First-principles data

compound & symmetry & functional & result \\
\hline
Lu3Si2N3O4 & I-4m2 & HSE06 hybrid DFT & calculated minimum direct band gap 3.958 eV; hole effective mass (harmonic mean over directions) 1.004 mₑ \\
PtSiS & No. 29 & HSE06 hybrid DFT & calculated minimum direct band gap 2.321 eV \\